Task: estimate the r²SCAN result for hexagonal CaCo3B2 [P6/mmm].
Answer: ρλ along the worst axis 22.2 ×10⁻¹⁶ Ω m²